According to r2SCAN on HSE06 geometries, a Si–Y defect pair (Si_Al–Y_Al) in AlN (charge 0, spin 1/2, about C1 symmetry, nucleus: Al with 4 N at 1.88 to 1.90 Å, 5.28 Å from the atom with the most spin) has a quadrupole coupling constant CQ(²⁷Al) of 2.09 MHz and a Voronoi spin population of the atom of 0.008 electrons.